{"formula": "yttrium dioxycarbonate", "sg": "C2/c, #15", "xc": "r2SCAN+D4", "volume [Å³ per atom]": 12.1}
{"formula": "Heusler Ru2HfSn", "sg": "Fm-3m", "xc": "r2SCAN+rVV10", "formation energy [eV per atom]": -0.71}
{"formula": "Sc3Sb4", "sg": "P4/nmm", "xc": "DFT (r2SCAN)", "formation energy [eV per atom]": -0.84}
{"formula": "CaMg2Cd6", "sg": "Immm, #71", "xc": "r2SCAN+rVV10", "net magnetic moment [μB per atom]": 0.00}
{"formula": "Hf4Cd3PbN2", "sg": "P-3m1, #164", "xc": "DFT (LDA)", "shear modulus [GPa]": 68, "Young's modulus [GPa]": 174}
{"formula": "LaTiGe3", "sg": "P6_3/mmc, #194", "xc": "DFT (r2SCAN)", "volume [Å³ per atom]": 20.4}
{"formula": "Fe3(BO3)2", "sg": "Pnnm", "xc": "r2SCAN+U", "bulk modulus [GPa]": 144}
{"formula": "CoNiBeSi", "sg": "P2_1, #4", "xc": "DFT (r2SCAN)", "remark": "the magnetic order is undecided", "largest atomic moment [μB]": 0.78, "magnetisation [T]": 0.28, "size of the spin polarisation at Fermi level [%]": 8, "lead of parallel spins over the best other order [meV per magnetic atom]": 2}
{"formula": "SnMoO4F2", "sg": "P-1, #2", "xc": "r2SCAN+rVV10", "formation energy [eV per atom]": -2.14}
{"formula": "In2Ti5O12", "sg": "C2/m, #12", "xc": "DFT (r2SCAN)", "density [g/cm³]": 4.57, "energy above competing phases [meV/atom]": 66, "cohesive energy [eV/atom]": 6.17}
{"formula": "Sr3Zr4Zn10", "sg": "P-6m2, #187", "xc": "r2SCAN+rVV10", "formation energy [eV per atom]": -0.31}
{"formula": "MgZn2Be3Te6", "sg": "I-42d, #122", "xc": "r2SCAN+rVV10, without spin-orbit coupling, over all directions", "mean electron effective mass [electron masses]": 0.46}
{"formula": "LiSm2CuO2Se2", "sg": "P-4m2, #115", "xc": "hybrid DFT (HSE06)", "remark": "4f levels left out", "calculated least direct gap [eV]": 2.95, "calculated band gap with spin-orbit coupling [eV]": 2.88}
{"formula": "gallium sesquitelluride", "sg": "Pnnm, #58", "xc": "r2SCAN+rVV10", "volume [Å³ per atom]": 31.8}
{"formula": "RbHf8Nb3N12", "sg": "P-6m2", "xc": "DFT (r2SCAN)", "net magnetic moment [μB per atom]": 0.00}
{"formula": "PdGa15RhSn7O40", "sg": "P1, #1", "xc": "r2SCANh", "calculated band gap [eV]": 2.10}
{"formula": "SrZnBeO3", "sg": "Cc, #9", "xc": "DFT (r2SCAN)", "density [g/cm³]": 4.96, "energy above competing phases [meV/atom]": 50, "cohesive energy [eV/atom]": 5.09}
{"formula": "CdIn2S4", "sg": "Imma", "case": "neutral In vacancy, In-rich", "xc": "DFT (r2SCAN)", "formation energy [eV]": 3.69}
{"formula": "Ba4Cu2OSe2F4", "sg": "P-4m2, #115", "xc": "DFT (r2SCAN)", "calculated band gap [eV]": 1.22}
{"formula": "Lu3V7SbSiO24", "sg": "P1, #1", "xc": "hybrid DFT (HSE06)", "calculated band gap [eV]": 2.67}
{"formula": "cobalt(II) aluminate", "sg": "P4_122, #91", "xc": "r2SCAN+U+rVV10", "bulk modulus [GPa]": 225}
{"formula": "Bi2WO6", "sg": "Pca21", "xc": "hybrid DFT (HSE06)", "calculated least direct gap [eV]": 3.37}
{"formula": "(001) Sc2GaTe surface", "sg": "I4_1/amd, #141", "xc": "the study of adsorption in HSE06 (starting from r2SCAN's structures)", "adsorption energy of O by HSE06 [eV]": 0.56}
{"formula": "Sr12Ga8Al6O32Te", "sg": "I-4, #82", "xc": "DFT (r2SCAN)", "volume [Å³ per atom]": 16.6}
{"formula": "Fe3Pd13", "sg": "Amm2, #38", "case": "neutral iron-site vacancy", "xc": "DFT (r2SCAN)", "change of the net moment by a vacancy [μB]": -3.4}
{"formula": "vanadyl arsenate", "sg": "P-1, #2", "xc": "r2SCAN+rVV10", "shear modulus [GPa]": 47, "Young's modulus [GPa]": 109}
{"formula": "Ti2Mo4CoAl", "sg": "R-3m, #166", "xc": "DFT (r2SCAN)", "largest atomic moment [μB]": 1.56, "magnetisation [T]": 0.00, "size of the spin polarisation at Fermi level [%]": 0.00, "lead of parallel spins over the best other order [meV per magnetic atom]": -4}
{"formula": "CaNiSi", "sg": "Pnma, #62", "xc": "DFT (r2SCAN)", "bulk modulus [GPa]": 87}
{"formula": "CuMgGa2Si3BN8", "sg": "Pc", "case": "Fe on Ga's site", "xc": "the study of a defect (r2SCAN, against HSE06's band edges)", "defect's formation energy in mid-gap, under the growth that favours it [eV]": 0.09}
{"formula": "CsTa8Si2Te8", "sg": "P422, #89", "xc": "r2SCAN+rVV10", "net magnetic moment [μB per atom]": 0.00}
{"formula": "CsRbAgSeCl", "sg": "Cmc21", "xc": "optB86b-vdW", "net magnetic moment [μB per atom]": 0.00}
{"formula": "Na8Sn4O11", "sg": "P1, #1", "xc": "DFT (r2SCAN)", "bulk modulus [GPa]": 78}